First-principles data

Gd,Nb-codoped polar orthorhombic HfO2 (Pca2₁) with 6.25% Gd and 6.25% Nb on the cation sites, fully relaxed, single Hf28Gd2Nb2O64 SQS; r2SCAN (remark: not checked against measurements); mean optical permittivity: 4.80
polar orthorhombic HfO2 whose cation sites are 3.12% La and 3.12% Sc, with 1.56% of the O sites vacant to compensate, fully relaxed, single Hf30LaScO63 SQS; PBEsol (remark: not checked against measurements); mean optical permittivity: 5.12
monoclinic (P21/c) HfO2 with Al on 3.12% and Gd on 3.12% of cation sites and compensating vacancies on 1.56% of O sites, fully relaxed, single Hf30AlGdO63 SQS; r2SCAN (remark: not checked against measurements); mean optical permittivity: 4.49
tetragonal (P42/nmc) HfO2 with Ca on 6.25% of the cation sites and compensating vacancies on 3.12% of the O sites, stress-free, one quasi-random Hf30Ca2O62 cell; HSE06 (remark: not checked against measurements; the tetragonal cell is distorted, and is tetragonal only on average); mean optical permittivity: 4.32
cerium-doped tetragonal-phase ZrO2 (P42/nmc), doping level 12.5% of cation sites, in-plane lattice fixed to the polar phase's (111) plane at -2% biaxial strain, most stable orientation of this phase, one Zr28Ce4O64 special quasirandom structure; LDA (remark: not checked against measurements); mean optical permittivity: 5.92
titanium-doped tetragonal-phase HfO2 (P42/nmc), doping level 6.25% of cation sites, in-plane lattice fixed to the polar phase's (111) plane at -2% biaxial strain, most stable orientation of this phase, one Hf30Ti2O64 special quasirandom structure; r2SCAN (remark: not checked against measurements; the tetragonal cell is distorted, and is tetragonal only on average); mean optical permittivity: 4.69
Ca,W-codoped polar orthorhombic ZrO2 (Pca2₁) with 6.25% Ca and 6.25% W on the cation sites, fully relaxed, single Zr28Ca2W2O64 SQS; HSE06 (remark: not checked against measurements); mean optical permittivity: 4.69
Si-doped m-ZrO2 (P21/c, 6.25% of cation sites) with layer-by-layer dopant filling of adjacent cation planes normal to the polar phase's c axis, Zr30Si2O64 supercell, cell shape and volume relaxed to zero stress; r2SCAN (remark: not checked against measurements; the monoclinic phase is strongly distorted); mean optical permittivity: 4.71